Calculated properties

1. Pt2Pd7 [P-31m], (11-20) surface, 4.8 Å film: DFT (PBEsol) WF 5.41 eV
2. zinc telluride (ZnTe) [#166], neutral vacancy on the Te sublattice, 28-atom cell, Te-rich: vdW-DF3-opt2 E_f 1.90 eV
3. Sr2Rh4Sn3Bi [#115], neutral vacancy on the Sn sublattice (4-fold site), 30-atom cell, from the pure elements: DFT (PBEsol) E_f 2.00 eV
4. spinel CdIn2O4 [Fd-3m], Co substituting for In, 25% Co: HSE06 hybrid DFT a 8.980 Å, average distance from the dopant site to its 6 nearest neighbors 1.977 Å, ΔV_atom/V_atom -6.745 %
5. (010)-oriented Hf2CoSi2 surface [#12], 3.8 Å film: r2SCAN meta-GGA theoretical E_gap 0.00 eV
6. GeBi2S2Te2 [#160]: r2SCAN+rVV10 (remark: doubtful) electron effective mass m* 0.22 mₑ
7. CaRu6P4 [P-6m2], neutral Ru vacancy (4-fold site), 33-atom cell, from the pure elements: HSE06 hybrid DFT (remark: doubtful: it includes the strain energy of another functional's geometry) E_f 1.32 eV
8. Pb7S4Se3 [#12], P-for-Se substitution (site 2 of 2), 1 in 9: r2SCAN meta-GGA theoretical largest spacing between adjacent energy levels near the Fermi level 0.522 eV, theoretical gap between the highest occupied and lowest unoccupied levels 0.000 eV
9. chalcopyrite copper aluminum selenide [#122], C-for-Se substitution, 12.5% C: DFT (PBEsol) (remark: doubtful) net magnetic moment of the simulation cell (spin only) 0.242 μB, largest single-site spin moment (m_max) 0.045 μB
10. MnFeCo2 [I-4m2]: MS-B86bl D(E) averaged from about 0.4 eV below to about 0.4 eV above E_F 0.870 states/eV per atom, degree of spin polarisation around E_F -21.75 %, largest single-site spin moment (m_max) 2.103 μB
11. (100)-oriented Ir3RhAl4 surface [#139], 8.4 Å film: DFT (PBEsol) WF 5.11 eV
12. Y2IrRh [P4/mmm], Au substituting for Rh, 1 in 8: PET-OMat-S (machine-learned potential) substitutional energy 0.02 eV
13. Al3B3P4As2 [#8], Cd-for-Al substitution (site 1 of 3), 1 in 6: PET-OMat-S (machine-learned potential) substitutional energy 1.44 eV
14. CaIrP [P213]: DFT (PBEsol) (remark: without LO-TO splitting) highest-frequency Γ mode without LO–TO splitting 449 cm^-1
15. TaW2SnS8, Se substituting for S (next to 3 W) in a sheet, 1 in 32: WC (remark: doubtful: it includes the strain energy of another functional's geometry) substitutional energy 0.63 eV
16. SrCaHgP2 [#36]: MACE-MPA-0 (machine-learned potential) bulk modulus B_0 50 GPa
17. ordered Mg0.5Zn0.5Sn2O3 [#8], atomically thin sheet, 2 layers: rVV10 (remark: doubtful) VBM depth below vacuum 4.88 eV
18. Sr2Ag3Zn [#69]: r2SCAN meta-GGA a 8.380 Å, b-axis lattice constant 9.326 Å, lattice parameter c 16.18 Å
19. YIn6 [#125]: DFT (PBEsol) C33 119.4 GPa, C44 17.47 GPa, VRH Poisson's ratio 0.333, longitudinal wave velocity of the polycrystalline aggregate 3.370 km s⁻¹, shear sound speed (polycrystalline) 1.688 km s⁻¹, Debye characteristic temperature from elastic data 191.2 K
20. BaAg2Bi2 [P4/nmm], (100) surface, 4.9 Å film: DFT (PBEsol) WF 3.37 eV
21. TiSn2TaSe8 [#12], neutral vacancy on the Se sublattice (site 1 of 4), 24-atom cell: SCAN+rVV10 D(E) averaged from about 0.4 eV below to about 0.4 eV above E_F 0.358 states/eV per atom
22. strontium zirconium trioxide (SrZrO3) [#15], (001)-oriented surface, 11.1 Å film: HSE06 hybrid DFT average nearest-neighbor distance 2.071 Å, geometric slab thickness excluding atomic radii 10.31 Å, shortest interatomic distance 1.915 Å
23. (10-11)-oriented ScCo6Ge4Si2 surface [#191], 3.7 Å film: r2SCAN meta-GGA D(E) averaged from about 0.2 eV below to about 0.2 eV above E_F 0.752 states/eV per atom
24. HfTaNb [P3m1], (11-20) surface, 9.4 Å film: r2SCAN meta-GGA D(E) averaged from about 0.2 eV below to about 0.2 eV above E_F 1.275 states/eV per atom